Calculated properties

| crystal | method | remark | radius of the largest interstitial hole, to the nearest nucleus [Å] |
|---|---|---|---|
| the asymmetric 45.0° grain boundary (4 -4 1)/(-1 -14 10) (Σ99) in fcc Ir | r²SCAN | - | 2.32 |
| the Σ3 (77-5)/(-1 -1 11)[1-10] asymmetric tilt grain boundary in fcc Cu | r²SCAN | may depend on the cell's size | 1.92 |
| the Σ73 (1 1 12)[1-10] symmetric tilt grain boundary in bcc W | r²SCAN | may depend on the cell's size | 2.26 |
| asymmetric 27.8° grain boundary (2 -8 7)/(-10 4 1) (Σ13) in CsCl-type RuAl | r²SCAN | a lower structure may exist | 2.17 |